Simulation summary

[SevenNet-0 (machine-learned potential)] alpha-trisilicon tetranitride (P31c), aluminum substituting for silicon (AlSi) (site 2 of 2), site fraction 1/12: substitutional energy = 1.1 eV
[r2SCAN] monoclinic ordered Sc0.75In0.25N (P2/c), aluminum substituting for indium (AlIn), site fraction 1/4: unit-cell edge length a = 5.519 Å, length of lattice vector b = 6.393 Å, length of lattice vector c = 5.541 Å, ⟨d_NN⟩ (dopant site, 6-fold coordination) = 2.194 Å, relative change in volume per atom = -2.121 %
[PBE] bct indium metal, (110)-oriented surface, film thickness 19.5 Å: specific surface energy = 0.4 J/m²; vs experimental value: In (I4/mmm): mean surface energy 0.63 J/m² (generally measured just below the melting point)
[PBEsol] monoclinic ordered Ge0.5Si0.5O2 (P2/c): calculated largest gap near E_F = 2.711 eV, calculated HOMO-LUMO gap = 2.711 eV
[HSE06+D3(BJ)] monoclinic ordered BiSbSe1.5S0.5Te (Pm): calculated bandgap = 0.9 eV
[r2SCAN] GePtS2Se2, Cl substituting for Se in a sheet, 1 in 12 (remark: doubtful: it includes the strain energy of another functional's geometry): substitutional energy = 0.2 eV
[PBEsol] rock-salt RbBr (Fm-3m), (001) surface, 6.8 Å film: mean nearest-neighbour distance = 3.374 Å, slab thickness between the outermost nuclei = 3.423 Å, minimum distance between any two atoms = 3.374 Å
[PBEsol] rhombohedral vanadium cobalt nickel silicide (VCoNiSi3) (R3m), neutral vanadium vacancy defect (Va_V) (4-fold site), 36-site supercell: density of states within about 0.4 eV of the Fermi energy = 0.340 states/eV per atom
[r2SCAN] CdZn5Se5Te (Cm), Cu substituting for Zn (site 3 of 5), 10% Cu: calculated largest gap near E_F = 1.362 eV, calculated HOMO-LUMO gap = 0.000 eV
[PBEsol] ordered PbSe0.5S0.5, ultrathin sheet: valence band maximum below the vacuum level = 4.4 eV
[HSE06@PBE] rhombohedral ordered Si0.5Ge0.5 (R3m), (11-20)-oriented surface, slab thickness 13.9 Å, H-passivated: calculated min. direct gap = 1.393 eV
[LDA] rhombohedral Sc2SeTe2 (R-3m), ultrathin sheet, 2L: E_vac − E_F = 5.3 eV
[MS2] trigonal ordered Sn1.5Ge0.5C (P3m1): density of states within about 0.4 eV of the Fermi energy = 0.178 states/eV per atom
[PBEsol] cubic cadmium(II) selenide (Fm-3m): unit-cell edge length a = 5.636 Å, density ρ = 7.102 g/cc, mean nearest-neighbour distance = 2.818 Å, minimum distance between any two atoms = 2.818 Å; vs experimental value: CdSe (P63mc): density 5.66 g/cm³
[LDA] wurtzite AlP (P63mc), (11-20) surface, 11.7 Å film: valence band maximum below the vacuum level = 5.9 eV
[LDA] tetragonal thallium tetrafluoroaluminate (I4/mcm), neutral fluorine vacancy defect (VF) (2-fold site), vs. pure elements, 24 atoms/cell (remark: doubtful: it includes the strain energy of another functional's geometry): energy of formation = 6.9 eV
[HSE06] trigonal GaAlNP (P3m1), (11-20)-oriented surface, film thickness 6.9 Å: valence band maximum below the vacuum level = 5.7 eV
[revPBE] monoclinic ZrSi2N4 (Pm): cell volume per atom = 13 Å³/atom
[LDA] gamma-tin difluoride (P4_12_12), (001)-oriented surface, film thickness 10.2 Å (remark: doubtful: it includes the strain energy of another functional's geometry): specific surface energy = 0.3 J/m²
[PBEsol] β-tritin tetranitride, (0001)-oriented surface, film thickness 8.6 Å: specific surface energy = 1.7 J/m²
[PBEsol] hexagonal platinum palladium silicide (PtPdSi) (P-62m), (10-10)-oriented surface, film thickness 11.1 Å: density of states within about 0.2 eV of the Fermi energy = 0.262 states/eV per atom
[vdW-DF-cx] trigonal ordered Ta0.5Nb0.5S0.5Se1.5 (P3m1) (remark: doubtful): density of states within about 0.4 eV of the Fermi energy = 0.673 states/eV per atom
[LDA] tetragonal hafnium dioxide (P4_2/nmc), (100)-oriented surface, film thickness 7.1 Å: valence band maximum below the vacuum level = 6.1 eV
[LDA] monoclinic intermetallic Fe3Ni5 (P2/m) (remark: doubtful): density of states within about 0.4 eV of the Fermi energy = 1.258 states/eV per atom